Q: What does rev-vdW-DF2 give for Ta2P (Pnnm)?
A: The nearest-neighbor P-P distance is 3.325 Å, the closest P-Ta contact is 2.488 Å and the nearest-neighbor Ta-Ta distance is 2.870 Å.